Q: What does ωB97X-D3(BJ) give for the CuCl + AlH(CH3)2 → CuH + Al(CH3)2Cl ligand-exchange transition state in the gas phase (elementary reaction 1 of 2 in the spin-singlet route)?
A: The magnitude of ν_imag is 134 1/cm, the copper–aluminum interatomic distance for the additional bond joining the reactants is 2.37 Å, the order of the additional copper-aluminum bond between the two reacting species from Mayer analysis is 0.22, the copper–carbon interatomic distance for the additional bond joining the reactants is 2.18 Å, the order of the additional copper-carbon bond between the two reacting species from Mayer analysis is 0.39 and the copper–hydrogen interatomic distance for the additional bond joining the reactants is 2.01 Å.